First-principles data

- monoclinic Be1 Pb2 Sn1 Te4 [P2/m]: DFT-PBEsol (remark: without LO-TO splitting) maximum zone-center phonon frequency (no LO-TO splitting) 158 cm⁻¹